{"compound": "Rb3MnBr5", "space_group": "I4/mcm", "method": "r2SCAN", "remark": "the magnetic order is undecided", "total magnetic moment per atom [μB/atom]": 0.00}
{"compound": "Y2C2S", "space_group": "No. 15", "method": "r2SCAN", "total magnetic moment per atom [μB/atom]": 0.00}
{"compound": "K2SrCdSb2", "space_group": "Pmc21", "method": "r2SCAN+rVV10", "total magnetic moment per atom [μB/atom]": 0.00}
{"compound": "Sc4Ni3Si (scandium nickel silicide)", "space_group": "No. 25", "method": "r2SCAN", "total magnetic moment per atom [μB/atom]": 0.00}
{"compound": "Ni2PtSi", "space_group": "P4/mbm", "method": "r2SCAN", "total magnetic moment per atom [μB/atom]": 0.00}
{"compound": "A15 Nb3Au", "method": "r2SCAN+rVV10", "remark": "the magnetic order is undecided", "total magnetic moment per atom [μB/atom]": 0.15}
{"compound": "TbBiO2Cl2", "space_group": "No. 129", "method": "r2SCAN+rVV10", "remark": "4f moments left out", "total magnetic moment per atom [μB/atom]": 0.00}
{"compound": "Sc2AsSe", "space_group": "P63/mmc", "method": "PBEsol", "total magnetic moment per atom [μB/atom]": 0.00}
{"compound": "Ag2Al2Se3S", "space_group": "No. 5", "method": "r2SCAN+rVV10", "total magnetic moment per atom [μB/atom]": 0.00}
{"compound": "Sr3Ga2As4 (strontium gallium arsenide)", "space_group": "No. 15", "method": "r2SCAN", "total magnetic moment per atom [μB/atom]": 0.00}
{"compound": "Nd8NiGa7O24 (neodymium nickel gallium oxide)", "space_group": "No. 2", "method": "r2SCAN+U", "remark": "4f moments left out; the magnetic order is undecided", "total magnetic moment per atom [μB/atom]": 0.03}
{"compound": "ordered Hg0.75Cd0.25Se", "space_group": "No. 31", "method": "r2SCAN+rVV10", "total magnetic moment per atom [μB/atom]": 0.00}
{"compound": "Hf2TiO6", "space_group": "P21/c", "method": "r2SCAN", "total magnetic moment per atom [μB/atom]": 0.00}
{"compound": "Y3Pd3InAl2", "space_group": "Amm2", "method": "r2SCAN+rVV10", "total magnetic moment per atom [μB/atom]": 0.00}
{"compound": "alpha-TiNBr", "space_group": "Pmmn", "method": "r2SCAN+D4", "total magnetic moment per atom [μB/atom]": 0.00}
{"compound": "Hf5Sb3 (hafnium antimonide)", "space_group": "No. 193", "method": "r2SCAN", "total magnetic moment per atom [μB/atom]": 0.00}